## HgZn2Te3 (space group P3m1)
DFT (PBEsol) results
bulk modulus K: 47 GPa

## Ba2LaFeO6 (space group Fm-3m)
DFT (r2SCAN) results
remark: not the ground state
bulk modulus K: 136 GPa